HfZrO4 [Pc], W on Hf's site, polar orthorhombic phase, Hf and Zr in alternate (001) planes, charge +1, spin 1/2, about C1 symmetry, nucleus: O with 1 W at 2.06 Å, 2 Zr at 2.17 to 2.32 Å and 1 Hf at 2.28 Å, 2.06 Å from the atom with the most spin by r2SCAN on HSE06 geometries => oxygen-17 quadrupole coupling constant (QCC) -2.00 MHz, net spin within the atom's Voronoi cell 0.039 electrons
A-La2O3, hydrogen–yttrium defect pair (H_i–Y_La), charge 0, spin 1/2, about Cs symmetry, nucleus: O with 1 Y at 2.24 Å, 3 La at 2.38 to 2.46 Å and 1 H at 2.56 Å, 2.56 Å from the atom with the most spin by r2SCAN on HSE06 geometries (remark: this charge is never the stable one) => oxygen-17 quadrupole coupling constant (QCC) -0.38 MHz, net spin within the atom's Voronoi cell 0.039 electrons